Computed values

Compound, Space group, Theory, Mass per unit volume [g/cm3], Decomposition energy ΔEd (compound minus competing phases) [meV per atom], Cohesive energy Ec [eV per atom], Electronic DOS g(EF) [per eV per atom], lab value
rhombohedral Li5Sn2, No. 166, r2SCAN+rVV10, 3.62, -1, 2.59, 0.15, "density = 3.54 g/cm³ (rhombohedral, from lattice constants)"